C14H12MnN2O6 in P21/c
functional: r2SCAN+rVV10
electron DOS effective mass: 6.9 m0
electron effective density of states (Nc) at 300 K: 4.6e+20 cm⁻³
spacing of the two lowest conduction bands in the spin channel of the CBM: 0.01 eV
hole density-of-states effective mass: 15 m0
effective density of states for holes at T = 300 K: 1.5e+21 cm⁻³
VB1–VB2 splitting in the spin channel of the VBM: 0.19 eV

Tl3Ca2NpSe6 in C2/m
functional: r2SCAN+rVV10
electron DOS effective mass: 6.9 m0
electron effective density of states (Nc) at 300 K: 4.5e+20 cm⁻³
spacing of the two lowest conduction bands in the spin channel of the CBM: 0.00 eV
hole eff. mass: 0.65 m0
hole density-of-states effective mass: 0.73 m0
effective density of states for holes at T = 300 K: 1.6e+19 cm⁻³